DFT results

| Formula | Case | Method | Remark | Result |
|---|---|---|---|---|
| pristine Cu(111) | C atom (in C5H5Co; bonded to H, 2 C and Co; one of 5 alike) of the adsorbed product of the step Co(C5H5)(CO)* → Co(C5H5)* + CO* (earlier: CoCp(CO)2 dissociates at its bond to CO), surface coverage 1.14 nm⁻² | r²SCAN ΔSCF on r²SCAN+rVV10 geometries | its lab check passed, but had no case like this; may be in another magnetic state; the product may have lower forms | core-level C 1s binding energy (from the Fermi level, calibrated to one measured line) 283.98 eV |
| hydroxylated monoclinic HfO2(-111), with 2.3 terminal OH and 2.3 bridging OH per nm² | C atom (in C2CoNO3; bonded to O and Co; one of 2 alike) of the adsorbed product of the step Co(CO)3(NO) → Co(CO)2(NO)* + CO, coverage 0.76 per nm² | r²SCAN ΔSCF on r²SCAN+rVV10 geometries | its lab check passed, but had no case like this; the product may have lower forms; less sure, as electrons probably drifted into a level that the hole pulls down | core-level C 1s binding energy (from the vacuum level of the adsorbate-free surface, calibrated to one measured line) 292.04 eV |
| hydroxylated α-Al2O3(0001), with 5.1 terminal OH and 5.1 bridging OH per nm² | C atom (in C4H13N2Si; bonded to 3 H and N; one of 4 alike) of the adsorbed product of the step O-H* + SiH(NMe2)3 → O-SiH(NMe2)2* + HNMe2, coverage 0.73 per nm² | r²SCAN ΔSCF on r²SCAN+rVV10 geometries | its lab check passed, but had no case like this; the product may have lower forms | core-level C 1s binding energy (from the vacuum level of the adsorbate-free surface, calibrated to one measured line) 290.70 eV |
| Ru(0001), with a full layer of H in fcc hollows | C atom (in a molecule with no bond to the surface; bonded to 3 H and Al; one of 2 alike) of intact adsorbed AlMe2(OiPr), coverage 0.99 per nm² | RPBE ΔSCF on r²SCAN+rVV10 geometries | its lab check passed, but had no case like this; at best metastable, as a reacted form is lower | core-level C 1s binding energy (from the Fermi level, calibrated to one measured line) 283.03 eV |
| ($\bar{1}$11)-oriented monoclinic ZrO$_{2}$ after surface hydroxylation (4.5 × 10¹⁴ OH/cm² in bridging sites) | C atom (bonded to H and 2 C; one of 4 alike) of intact adsorbed benzotriazole, surface coverage 0.75 nm⁻² | PBEsol ΔSCF on r²SCAN+rVV10 geometries | its lab check passed, but had no case like this; at best metastable, as a reacted form is lower; a bond of the surface opens | core-level C 1s binding energy (from the vacuum level of the adsorbate-free surface, calibrated to one measured line) 290.05 eV |
| (101) surface of α-cristobalite SiO$_{2}$ with OCH$_{3}$ at a coverage of 4.9 nm⁻² | surface C atom (bonded to 3 H, and to C of the adsorbate; 0.2 Å above the adsorbate-free surface's top heavy atom) beside reacted CO (turned into C2H3O (with CH3 from the slab, on O)), surface coverage 0.61 nm⁻² | PBEsol ΔSCF on r²SCAN+rVV10 geometries | its lab check passed, but had no case like this; other products may be lower | core-level C 1s binding energy (from the vacuum level of the adsorbate-free surface, calibrated to one measured line) 289.83 eV |
| β-Si$_{3}$N$_{4}$(0001) slab terminated by 6.0 OH and 6.0 NH per square nanometer of surface | C atom (in C11H24N3Zr; bonded to 3 H and N; one of 6 alike) of reacted ZrCp(NMe2)3 (turned into C11H24N3Zr (with H from the slab, on O)), surface coverage 0.67 nm⁻² | HSE06 ΔSCF on r²SCAN+rVV10 geometries | its lab check passed, but had no case like this; the surface is metastable, as it has a lower form; other products may be lower | core-level C 1s binding energy (from the vacuum level of the adsorbate-free surface, calibrated to one measured line) 290.64 eV |
| hydroxyl-covered anatase TiO$_{2}$(001) with a terminal OH density of 4.7 × 10¹⁴ cm⁻² | C atom (in C7H18NSi, which has no bond to the surface; bonded to 3 H and Si; C-Si 1.86 Å) of reacted trimethyl(pyrrolidino)silane (turned into C7H18NSi (with H from the slab, with no bond to the surface)), surface coverage 0.78 nm⁻² | r²SCAN ΔSCF on r²SCAN+rVV10 geometries | its lab check passed, but had no case like this; the real surface's full reconstruction is left out; other products may be lower | core-level C 1s binding energy (from the vacuum level of the adsorbate-free surface, calibrated to one measured line) 291.03 eV |
| pristine Al(111) | C atom (in C6H14N; bonded to H, N and 2 C; one of 2 alike) of the adsorbed product of the step SiH3(NiPr2) → SiH3* + NiPr2*, surface coverage 0.91 nm⁻² | RPBE ΔSCF on r²SCAN+rVV10 geometries | its lab check passed, but had no case like this; the product may have lower forms | core-level C 1s binding energy (from the Fermi level, calibrated to one measured line) 285.49 eV |
| hexagonal La$_{2}$O$_{3}$(0001) hydroxylated to 10.0 OH groups/nm² | C atom (in C3H8AlO2; bonded to 3 H and C; one of 2 alike) of the adsorbed product of the step O-AlMe(OiPr)* + H2O → O-Al(OH)(OiPr)* + CH4 (earlier: AlMe2(OiPr) monomer binds at O-H and loses Me as CH4), surface coverage 0.83 nm⁻² | HSE06 ΔSCF on r²SCAN+rVV10 geometries | its lab check passed, but had no case like this; one of several forms of this termination; the surface is metastable, as it has a lower form; the product may have lower forms; a little less sure, as it converged slowly | core-level C 1s binding energy (from the vacuum level of the adsorbate-free surface, calibrated to one measured line) 288.82 eV |
| amorphous Ta$_{2}$O$_{5}$ with 4.7 OH groups/nm² | C atom (in C6H15O3Ti; bonded to H, O and 2 C; one of 2 alike) of the adsorbed product of the step O-Ti(OiPr)3* + H2O → O-Ti(OH)(OiPr)2* + iPrOH (earlier: Ti(OiPr)4 binds at O-H and loses OiPr as iPrOH), surface coverage 0.79 nm⁻² | HSE06 ΔSCF on r²SCAN+rVV10 geometries | its lab check passed, but had no case like this; one small patch, and a learned potential made the glass; the surface is metastable, as it has a lower form; the product may have lower forms | core-level C 1s binding energy (from the vacuum level of the adsorbate-free surface, calibrated to one measured line) 290.88 eV |
| pristine Ir(111) | C atom (in C8H20N2Si; bonded to 2 H, N and C; one of 4 alike) of reacted SiH2(NEt2)2 (split into C8H20N2Si (on Ir) and 2 × H (on Ir)), surface coverage 0.63 nm⁻² | RPBE ΔSCF on r²SCAN+rVV10 geometries | its lab check passed, but had no case like this; other products may be lower; a charge-transfer final state, so the main line may lie higher | core-level C 1s binding energy (from the Fermi level, calibrated to one measured line) 285.85 eV |